hydroxylated (101) face of α-cristobalite (SiO2) bearing 4.9 Q³ silanols per nm², etch step (*O)ZrF3 + HF(g) → *OH + ZrF4(g) (HF breaking the last Zr-O back bond; once the site has reacted with 2 HF; Zr in place of the reacting Si atom; the site also has a dative bond to *OH), 1.63 nm² surface cell by transition-state theory on HSE06-D3(BJ)//r2SCAN+rVV10 with a ωB97M-V cluster correction (remark: r2SCAN+rVV10 missed its lab check on barriers; the products lie above the transition state; the saddle may be that of another motion) => log10 of the reaction rate per free site in s⁻¹ from the gas phase at 1 Torr and 25 °C -2.4, log10 of the reaction rate per free site in s⁻¹ from the gas phase at 1 Torr and 250 °C -0.6, log10 of the reaction rate per free site in s⁻¹ from the gas phase at 1 Torr and 600 °C 0.5, log₁₀[k(25 °C)/s⁻¹] for reaction from the adsorbed complex -0.8, log₁₀[k(250 °C)/s⁻¹] for reaction from the adsorbed complex 4.6, log₁₀[k(600 °C)/s⁻¹] for reaction from the adsorbed complex 7.4